With DD-r2SCAN, we obtain for Sn_{Hf}-Liᵢ in monoclinic HfO₂ (net magnetization 1 μB (q = 0), 0 μB (q = -1), metastable geometry for q = 0) (remark: one charge is never the lowest (negative U); such values missed their lab check) a vertical emission energy for radiative electron capture at charge state 0 of 0.83 eV and an E_abs for electron photoemission to the conduction band from q = -1 (vertical) of 3.26 eV.